{"compound": "N5 Ta1 Y4", "space_group": "No. 79", "system": "O_N (6-fold site), 1 of 20 replaced", "method": "PBEsol", "density of states N(E) averaged over approximately EF ± 0.4 eV [states/eV per atom]": 0.231}
{"compound": "Au13 Pt2", "space_group": "No. 2", "system": "V_Au[0] (site 4 of 7), 30-site supercell", "method": "r2SCAN", "density of states N(E) averaged over approximately EF ± 0.4 eV [states/eV per atom]": 0.303}
{"compound": "NiO", "space_group": "Fm-3m", "system": "Sb substituting for Ni, 1 in 16", "method": "r2SCAN", "remark": "not the ground state; doubtful: two programs disagree under PBEsol", "density of states N(E) averaged over approximately EF ± 0.4 eV [states/eV per atom]": 0.227, "net spin magnetic moment per cell [μ_B]": 28.98, "largest local magnetic moment (spin contribution) [μ_B]": 1.638}
{"compound": "Cu1 Sb5 Ti10", "space_group": "No. 5", "system": "Zr_Ti (6-fold site), 1 of 20 replaced", "method": "LDA", "density of states N(E) averaged over approximately EF ± 0.4 eV [states/eV per atom]": 1.007}